crystal, space group, system, expt., theory, calculated electronic band gap [eV]
monoclinic gallium oxide, -, +3% biaxial strain in the (010) plane, unstrained Ga2O3 (C2/m): band gap 4.8 eV (approximate), rVV10, 1.34
rhombohedral La1 P1 S1 Sr1, R3m, -, -, hybrid DFT (HSE06), 1.54
tetragonal Al2 La1 Zn2, P4/mmm, -, -, DFT (LDA), 0.00
orthorhombic Br1 Cl3 Cs2 I2 Sn1, Fmm2, +2% biaxial strain in the (100) plane, -, DFT (PBEsol), 0.94